First-principles data

| formula | space group | functional | magnetocrystalline anisotropy K [MJ/m³] | MCA energy [meV per magnetic atom] |
|---|---|---|---|---|
| ordered V2Ga0.5Al0.5 | P4/mmm, No. 123 | r²SCAN with spin–orbit coupling | 0.12 | 0.016 |